DFT results

BaCo2Si2, (101)-cut slab, thickness: approx. 11 Å, indexing: ordered cell by DFT-r2SCAN → work function 4.11 eV
LaYAg2 (Fm-3m), (110) surface, 13.0 Å film by DFT-r2SCAN → mean distance to the nearest neighbour 3.109 Å, distance between the film's outermost nuclei 10.92 Å, shortest distance between two atoms 3.058 Å
ordered Mg0.25Cd0.75S0.75Se0.25 (Pmmm) by DFT-PBEsol → bulk modulus 80 GPa
Ir4Al, (100)-cut slab, parent-cubic {310} orientation, with a thickness of about 9 Å by HSE12s → work function 4.80 eV
ZrTaC, (110) film, about 9 Å thick (on the ordered crystal's own axes), with B for the outermost C by DFT-PBEsol → work function 3.38 eV
ZrAu2Ga (Fm-3m), (110) surface plane, thickness t = 4.6 Å by DFT-HSE06 → theoretical band gap 0.00 eV
Hf3RhPd2Al3 (P-62m), (10-10) surface plane, thickness t = 12.4 Å by HSEsol (remark: doubtful: it includes the strain energy of another functional's geometry) → surface energy 2.25 J/m²
HfSn3S5Se3 (Pm) by HSE06+D3 → theoretical band gap 1.07 eV
HfP2O6F2 (P-3m1), sheet, 3 layers by r2SCAN+D3(BJ) → cleavage energy 0.28 J/m²
Fe5PtPd4 (P4/mmm), (110) surface plane, thickness t = 7.6 Å by DFT-HSE06 (remark: doubtful: the run may have ended in a false, metastable or unconverged electronic or spin state) → magnetic moment 1.85 μB per atom
Hf3Ti2In3 (P63/mcm), neutral missing In atom (v_In), 32-site supercell by DFT-r2SCAN → density of states within about 0.4 eV of the Fermi level 1.012 states/eV per atom
YRu2CP (C2/c), Sr atom occupying an Y lattice site (Sr_Y), 1 out of 6 by DFT-r2SCAN → lattice constant a 3.808 Å, lattice constant b 10.95 Å, lattice constant c 7.051 Å, mean distance from the doped site to its 4 nearest neighbours 2.714 Å, change in volume per atom 0.987 %